DFT results

1. WCp2H2 adsorbed on α-cristobalite SiO2(101) with 4.9 single silanols per nm², intact molecule, surface coverage 0.61 nm^-2: rev-vdW-DF2//r2SCAN+rVV10 (remark: the same calculation in r2SCAN+rVV10 missed its lab check) electronic adsorption energy ΔE<sub>ads</sub>, exothermic negative -0.98 eV
2. P(NMe2)3 adsorbed on hydroxylated α-Al2O3(0001), with 15.3 bridging OH per nm², intact molecule, surface coverage 0.73 nm^-2: rev-vdW-DF2//r2SCAN+rVV10 (remark: not checked against measurements) electronic adsorption energy ΔE<sub>ads</sub>, exothermic negative -0.77 eV
3. N<sub>2</sub> adsorbate on a bare silicon (100) substrate, p(2×2) buckled-dimer surface, intact molecule, surface coverage 0.85 nm^-2: ωB97M-V//r2SCAN+rVV10 (remark: the same calculation in r2SCAN+rVV10 missed its lab check) electronic adsorption energy ΔE<sub>ads</sub>, exothermic negative -0.07 eV
4. RuCp2 adsorbed on chlorinated monoclinic HfO2(-111), with 2.3 terminal Cl and 6.9 bridging Cl per nm², intact molecule, surface coverage 0.76 nm^-2: r2SCAN+rVV10 (remark: not checked against measurements) electronic adsorption energy ΔE<sub>ads</sub>, exothermic negative -0.50 eV
5. NbCl5 adsorbed on bare C54-TiSi2(001), coverage 0.64 per nm², intact: optB88-vdW (remark: not checked against measurements; the thin slab distorts; the surface is metastable, as it has a lower form) electronic adsorption energy ΔE<sub>ads</sub>, exothermic negative -5.51 eV
6. AlCl₃/β-Si₃N₄(0001) adsorption system with site densities of 6.0 per nm² for NH₂ and 6.0 per nm² for NH, coverage 0.67 per nm², intact: r2SCAN+rVV10 (remark: not checked against measurements; counts from the monomer, though the vapour can be largely dimers) electronic adsorption energy ΔE<sub>ads</sub>, exothermic negative -2.40 eV
7. trisilylamine adsorbed on a free monolayer of h-BN, intact molecule, surface coverage 0.74 nm^-2: r2SCAN+rVV10 (remark: not checked against measurements) electronic adsorption energy ΔE<sub>ads</sub>, exothermic negative -0.48 eV
8. CrO<sub>2</sub>Cl<sub>2</sub> on clean Cu(111), intact molecule, surface coverage 1.14 nm^-2: vdW-DF2 (remark: the same calculation in r2SCAN+rVV10 missed its lab check) electronic adsorption energy ΔE<sub>ads</sub>, exothermic negative -1.69 eV